Calculated properties

| crystal | symmetry | method | result | observed |
|---|---|---|---|---|
| zinc-blende gallium phosphide | - | GGA-PBE | calculated band gap 1.59 eV | band gap 2.25 eV (zincblende, indirect) |
| MgLaBN | P4/nmm | r²SCAN | cell volume per atom 15.8 Å³/atom | - |